1. orthorhombic Al₄AsCu₂PSe₄ [C222, orthorhombic]: GGA-PBEsol (remark: doubtful: it relaxed to a cell whose proportions differ from the given one's by over 8%) directional harmonic mean hole mass ⟨1/m_h*⟩⁻¹ 0.359 mₑ, shear modulus (VRH average) 31.90 GPa, Young's modulus (Voigt–Reuss–Hill average) 83.83 GPa, highest phonon frequency at q = 0 for the cell used in the calculation 420.9 1/cm, mixing enthalpy with respect to I4̄m2 CuAl₂AsSe₂ and I4̄m2 CuAl₂PSe₂ 0.385 meV per atom, polycrystalline Poisson's ratio ν (Hill average) 0.314
2. vanadium cadmium iodide (VCdI₄), neutral Cd monovacancy in a sheet, 36-atom cell: r²SCAN net spin magnetic moment per cell 16 μ_B, maximum local spin moment 2.751 μ_B